DFT results

Formula & Symmetry & System & Functional & Remark & Result \\
\hline
CH$_3$CCHC(CH$_2$)O(a) → CH$_2$C(O)CHC(a) + CH$_3$(a) at the Al-terminated Ni$_2$Al$_3$(10$\bar{1}$1) surface & - & - & rev-vdW-DF2 & - & C-C distance in the transition state (breaking bond) 2.12 Å; magnitude of the transition state's imaginary frequency (rigid slab) 522 cm-1; net Bader charge on the adsorbate in the transition state -3.42 e; zero-point correction to the forward barrier -0.09 eV \\
SiH$_2$Cl(ads) on NbSi$_2$(10$\bar{1}$2) (Si-term., 7.8 CH$_3$/nm² preadsorbed) & - & lateral cell area: 1.53 nm² & rev-vdW-DF2 & the surface itself rearranges; the layer rearranges into a higher form than its reference, and a lower one may exist; may include a further rebuilding of the surface & shortest bond from adsorbate Si to surface Nb 2.62 Å; shortest bond from adsorbate Si to surface Si 2.73 Å; shortest bond from adsorbate H to surface Nb 1.88 Å; longest Si-H bond length within the adsorbate 1.70 Å; Si-Cl bond length within the adsorbate 2.17 Å \\
an extra Pt atom in amorphous Si3N4 & - & charge 0, mean over cells' lowest sites & r2SCAN & a learned potential made the glass; the guest binds to a flaw of the glass in some cells & Bader charge of Pt -0.34 e; net spin moment 0.0 μB \\
V2AlC & P63/mmc & Ni migration by the interstitial mechanism & RPBE on r2SCAN geometries & not checked against measurements & migration barrier (within the (001) plane) 0.65 eV; upper bound on the migration barrier (in all three dimensions) 5.93 eV; solution energy at the highest saddle (against bulk Ni) 2.03 eV \\
amorphous In-Ga-Zn oxide (In:Ga:Zn = 2:1:3) & - & O atom (bonded to 4 Zn; 3.82 Å from the defect) at interstitial H (charge +1; as a hydroxyl; nearest metals In at 2.5 Å, In at 2.7 Å, In at 2.8 Å, Zn at 2.9 Å and Zn at 3.1 Å) & r2SCAN & not checked against measurements; a learned potential made the glass; without the cell's charged background, about 0.2 eV higher per unit of positive charge; with the core hole its sign may differ & initial-state O 1s binding-energy shift (relative to its element's mean in the defect-free film) 0.36 eV; initial-state O 1s binding-energy shift (relative to the same atom without the defect) -0.01 eV \\
GeClF$_3$ + HF → GeF$_4$ + HCl (gas-phase protonolysis) & - & - & ωB97X-D3(BJ) & - & activation entropy at 298 K and 1 bar (from separated reactants, singlet path) -139.1 J/(mol K); zero-point contribution to the activation enthalpy (from separated reactants, singlet path) -2.4 kJ/mol \\
amorphous In-Zn oxide (In:Zn = 1:3) & - & Zn atom (bonded to 4 O; 3.99 Å from the defect) at an O vacancy holding one H (charge -1; as H on metal; the missing O was bonded to 3 In and 1 Zn; nearest metals In at 1.6 Å, In at 2.0 Å, Zn at 2.3 Å, In at 2.7 Å and In at 3.6 Å) & LAK on r2SCAN geometries & such values missed their lab check; a learned potential made the glass; it may ionize in a larger cell; metals trap two of the electrons, and in HSE06 such forms are almost never as stable as charge +1 & quadrupole coupling C_Q of ⁶⁷Zn 20.6 MHz \\
bare Cu(111) slab & - & surface Cu atom (bonded to 9 Cu, and to Mo of the adsorbate; 0.1 Å below the adsorbate-free surface's top heavy atom; Cu-Cu 2.45 to 2.58 Å, Cu-adsorbate Mo 3.07 Å) beside the adsorbed product of the step MoO2Cl2 → MoOCl2* + O*, coverage = 1.14/nm2 & r2SCAN ΔSCF on r2SCAN+rVV10 geometries & its lab check passed, but had no case like this; not fully relaxed in its magnetic state; the product may have lower forms & core-level Cu 2p3/2 binding energy (from the Fermi level, calibrated to one measured line) 932.70 eV; core-level Cu 2p3/2 binding-energy shift (relative to the substrate's own line) -0.11 eV; initial-state part of the Cu 2p3/2 shift (relative to the substrate's own line) -0.28 eV; final-state (screening) part of the Cu 2p3/2 shift (relative to the substrate's own line) 0.17 eV \\
clean monoclinic ZrO$_2$(001) surface & - & C atom (in CH3O; bonded to 3 H and O) of reacted MeOH (split into CH3O (on Zr) and H (on O)), coverage = 0.93/nm2 & r2SCAN ΔSCF on r2SCAN+rVV10 geometries & its lab check passed, but had no case like this; the surface is metastable, as it has a lower form; other products may be lower & core-level C 1s binding energy (from the vacuum level of the adsorbate-free surface, calibrated to one measured line) 291.70 eV \\
atomic O adlayer on Al/Ru-terminated RuAl(110) & - & lateral cell area: 1.01 nm² & rev-vdW-DF2 & - & work function (1.0 per nm²) 5.04 eV; mean Bader charge per adsorbate (1.0 per nm²) -1.18 e; work function (3.9 per nm²) 5.42 eV; mean Bader charge per adsorbate (3.9 per nm²) -1.46 e; work function (5.9 per nm²) 5.68 eV; mean Bader charge per adsorbate (5.9 per nm²) -1.34 e \\
HfZrO4 & Cmmm & Re on Hf's site & r2SCAN & the spin is unsure & unpaired electrons (charge -3) 0.0; local moment on the Re atom (charge +2, in its PAW sphere) 0.84 μB; local moment on the Re atom (charge +1, in its PAW sphere) 1.65 μB; local moment on the Re atom (charge 0, in its PAW sphere) 2.49 μB; local moment on the Re atom (charge -1, in its PAW sphere) 1.72 μB; local moment on the Re atom (charge -2, in its PAW sphere) 0.98 μB \\
freestanding ZrO$_2$ membrane with (001) faces and 6 cation layers, derived from the antipolar orthorhombic Pbca polymorph & - & La in the cation layer nearest the surface, 2 La-for-Zr substitution and 1 missing O per 53 Å² cell, nothing adsorbed, axes of the 10.1 × 5.3 × 5.1 Å cell & r2SCAN+rVV10 & not checked against measurements & solution energy (taking up hexagonal La2O3 and giving off monoclinic ZrO2) -0.828 eV per La; change on doping in the vacuum-level step (face near the dopants minus far face) -1.25 eV \\